Calculated properties

[RPBE] near-interface Si dangling bond backed by three N, Si3N4 on the polar faces of Al0.25Ga0.75N, 1.0 Å into the amorphous Si3N4 from interface 2, the N face, (000-1), of Al0.25Ga0.75N against Si3N4, total charge 0, reaction: Si• + HF → Si-F + H (remark: one path at one site in one model; the released atom ends up bonded, not free; a doubtful saddle; no saddle lies above both ends; not checked against measurements): E_TS − E(DB⁰) − E(HF, gas) = 0.03 eV
[RPBE] Si DB with three O nearest neighbours near the interface of SiO2/4H-SiC, polar faces, 4.6 Å into the amorphous SiO2 from interface 1, the Si face, (0001), of 4H-SiC against SiO2, total charge 0, reaction: Si• + HF → Si-F + H (remark: one path at one site in one model; the released atom ends up bonded, not free; an end point may not be fully relaxed; more than one step, with one saddle converged; not checked against measurements): E_TS − E(DB⁰) − E(HF, gas) = 0.92 eV
[r2SCAN+rVV10] a Si dangling bond (backed by two Si and one O) near the interface of Al2O3 on Si(001), 0.6 Å into the Si from interface 1, the upper (001) face of Si against Al2O3, total charge 0, reaction: Si• + HF → Si-F + H (remark: one path at one site in one model; a route with other bond changes is lower; the released atom ends up bonded, not free; not checked against measurements): E_TS − E(DB⁰) − E(HF, gas) = 0.74 eV
[RPBE] a Si dangling bond (backed by three O) near the interface of SiO2 on Si0.5Ge0.5(001) strained to Si, 3.6 Å into the amorphous SiO2 from interface 2, total charge 0, reaction: Si• + HF → Si-F + H (remark: one path at one site in one model; the released atom ends up bonded, not free; more than one step, with one saddle converged; not checked against measurements): E_TS − E(DB⁰) − E(HF, gas) = 0.86 eV
[hybrid DFT (HSE06)] a Ga dangling bond (backed by three N) near the interface of Al2O3 on Al0.25Ga0.75N(0001), 0.9 Å into the Al0.25Ga0.75N from interface 1, the Ga face, (0001), of Al0.25Ga0.75N against Al2O3, total charge 0, reaction: Ga• + HF → Ga-F + H (remark: one path at one site in one model; the released atom ends up bonded, not free; not checked against measurements): E_TS − E(DB⁰) − E(HF, gas) = 1.35 eV, energy of the reaction-path end point relative to the neutral dangling bond and HF at infinite separation = 0.75 eV, ΔE_rxn (separated reactants → separated products) = 0.49 eV
[RPBE] •Si≡Si3 defect near the HfO2/Si(001) interface, 0.6 Å into the Si from interface 1, the upper (001) face of Si against HfO2, total charge 0, reaction: among the atoms of Si• + HF, a step that breaks Si-Si, Hf-F and O-H and forms Si-F, Si-H and O-Hf (remark: one path at one site in one model; a more direct path may be much lower; an end point may not be fully relaxed; more than one step, with one saddle converged; not checked against measurements): E_TS − E(DB⁰) − E(HF, gas) = 1.13 eV